- P63/mmc Nb2AlC(0001) on R-3 CaSnF6(01-12): r2SCAN+rVV10 (remark: this method failed a lab check: work of separation) work of separation 2.62 J m-2
- P2_1/c ZrO2(110)/P4_2/mnm GeO2(100) heterojunction: r2SCAN+rVV10 with HSE06 band edges barrier height for holes going from ZrO2 to GeO2 0.775 eV, barrier height for electrons going from GeO2 to ZrO2 2.23 eV
- NbW9 (P4/mmm), (112) surface plane: DFT-r2SCAN surface energy γ 3.7 J m-2
- Y2O2(O2) (P31m): DFT-r2SCAN shear elastic modulus 63 GPa, Young modulus 167 GPa
- I-42d CuBS2(101) covered by P4/mbm KAlF4(001): r2SCAN+rVV10 work of separation 0.285 J m-2, smallest cross-interface atomic separation 2.18 Å, interfacial dipole -1.65 eV
- Fm-3m Rb2Te(111) covered by P-6m2 WN(0001): r2SCAN+rVV10 (remark: this method failed a lab check: work of separation) work of separation 0.703 J m-2
- CdS(0001)/Mo interface: DFT-r2SCAN specific interfacial energy 0.830 J m-2
- P6222 NbGe2(10-10) on F-43m ZnSe(110): r2SCAN+rVV10 (remark: this method failed a lab check: work of separation) work of separation 1.14 J m-2
- Fm-3m Ag(100) on Pm-3m KTaO3(100): r2SCAN+rVV10 with HSE06 band edges (remark: this method failed a lab check: a barrier's change between two metals on one substrate) n-type SBH 0.302 eV, p-type SBH 3.13 eV
- Hf(0001) on a polar orthorhombic hafnia-structured HfO2(100) substrate: r2SCAN+rVV10 with HSE06 band edges n-type SBH 1.52 eV; vs experimental value: Hf on HfO2: Schottky barrier for electrons 2.15 eV (passive film grown on the metal, in electrolyte, internal photoemission)
- Pm-3m RuAl(100) on Fm-3m MgO(100), fit 2: r2SCAN+rVV10 (remark: this method failed a lab check: work of separation) work of separation 1.61 J m-2
- I-42d CuGaSe2(101) covered by Fm-3m SrF2(110), fit 2: r2SCAN+rVV10 work of separation 0.443 J m-2, smallest cross-interface atomic separation 1.87 Å, interfacial dipole -1.57 eV
- ScZrVOs3 (P4mm): DFT-r2SCAN volume 16 Å^3/atom
- Pm-3m YAg(100) covered by Fm-3m Ir(111), fit 2: r2SCAN+rVV10 work of separation 4.52 J m-2, smallest cross-interface atomic separation 2.59 Å, work function difference (Ir minus YAg) 2.26 eV
- P-6m2 TaN(10-10) on Pm-3m LaPd3(100): r2SCAN+rVV10 work of separation 2.37 J m-2, smallest cross-interface atomic separation 2.08 Å, work function difference (TaN minus LaPd3) 0.548 eV
- Fm-3m CoSi2(110)/P4_2/nmc ZrO2(100) interface, fit 2: r2SCAN+rVV10 with HSE06 band edges (remark: this method failed a lab check: a barrier's change between two metals on one substrate) n-type SBH 1.63 eV, p-type SBH 4.06 eV
- Fd-3m C(111) covered by Pnnm PtGe2(101): r2SCAN+rVV10 smallest cross-interface atomic separation 2.00 Å
- Fm-3m PbTe(100) on I4/mmm Rb2CaH4(001), fit 2: r2SCAN+rVV10 with HSE06 band edges barrier height for holes going from PbTe to Rb2CaH4 1.48 eV, barrier height for electrons going from Rb2CaH4 to PbTe -2.57 eV
- TiMoB4 (P6/mmm), partner: sapphire(0001): DFT-r2SCAN W_ad on α-Al2O3(0001) (r2SCAN) 0.76 J m-2, wetting ratio W_a/W_c on α-Al₂O₃(0001) from the r2SCAN meta-GGA 0.19, interfacial energy with sapphire(0001) (r2SCAN) 3.10 J m-2
- Fm-3m SrF2(110)/Pnma SrSnO3(001) heterojunction: r2SCAN+rVV10 with HSE06 band edges barrier height for holes going from SrF2 to SrSnO3 -1.93 eV, barrier height for electrons going from SrSnO3 to SrF2 3.56 eV
- R-3c AlF3(01-12) covered by P-31m Li2ZrF6(10-10): r2SCAN+rVV10 work of separation 0.834 J m-2, smallest cross-interface atomic separation 1.85 Å, interfacial dipole -3.01 eV
- BiGaGe7O18 (P-1): DFT-HSE06 electron density-of-states effective mass (HSE06) 0.33 m0, HSE06 conduction-band complexity factor 0.9, HSE06 electron effective mass along the lightest direction 0.30 m0, m_e* (HSE06, heaviest direction) 0.41 m0, HSE06 minimum direct CB1–CB2 splitting near the CBM 0.27 eV, assured electron complexity factor (HSE06) 0.9
- Fm-3m Cu(110) covered by Pnma Pt3Ge2(100): r2SCAN+rVV10 work of separation 3.59 J m-2, smallest cross-interface atomic separation 2.55 Å, work function difference (Pt3Ge2 minus Cu) 0.518 eV
- P4_2/nmc ZrO2(101) covered by P6_3/mmc Hf(0001): r2SCAN+rVV10 (remark: this method failed a lab check: work of separation) work of separation 2.36 J m-2